DFT results

PBE0@PBE gives the (010) surface of SnCdNa2Se4 (C2/m, no. 12) (slab thickness = 8.0 Å) a theoretical smallest direct gap of 3.075 eV. PBEsol gives the (100) surface of Pt2GeSi (Pmn21, no. 31) (slab thickness = 7.3 Å) a work function of 4.9 eV. SCAN gives a 2D sheet of Ge4TeSe3 an ionization potential of 4.5 eV. PET-OMAD-S+D3(BJ) (machine-learned potential) gives a 2D sheet of Bi2Sb2SeS3Te2 (Pm, no. 6) (layer count 2) a cleavage energy of 0.6 J/m2. PBEsol gives beta-MoSi2 (remark: doubtful: the gap is so narrow that the bands may be crossed or inverted) a theoretical band gap of 0.0 eV. PET-MAD-S 1.6 (machine-learned potential) gives the (001) surface of AuSb2 (Pa-3) (6.8 Å film) (remark: doubtful: the cells may differ in a second way, such as a distortion that only some of them made, so their differences needn't come from the stated change) a surface energy of 0.4 J/m2. PBE predicts that the (11-20) surface of rhombohedral NbLiO3 (R3c, no. 161) (slab thickness = 10.1 Å) has an ionization potential of 6.9 eV. PBEsol+D3(BJ) gives the (11-20) surface of In3AsSb2 (P-3m1, no. 164) (slab thickness = 6.2 Å) a work function of 4.2 eV. r2SCAN predicts that the (100) surface of TiAl (P4/nmm) (8.4 Å film) has a density of states within about 0.2 eV of the Fermi level of 0.914 states/eV per atom. optB88-vdW gives Sn4S5TeSe2 (Cm) a density of states within about 0.4 eV of the Fermi level of 0.163 states/eV per atom. HSE06+D3(BJ) predicts that a 2D sheet of Sb2Se3 (Pnma, no. 62) (1-layer) has a theoretical smallest direct gap of 1.367 eV. As measured, bulk Sb2Se3 (orthorhombic, Pnma) has a smallest direct gap of 1.17 eV (298 K). PET-OMat-S (machine-learned potential) gives the (10-10) surface of wurtzite GaP (P63mc, no. 186) (slab thickness = 10.1 Å) a surface energy of 0.6 J/m2. When GaP (zinc-blende, F-43m) is measured, the surface energy is 1.9 J/m² ((110) face).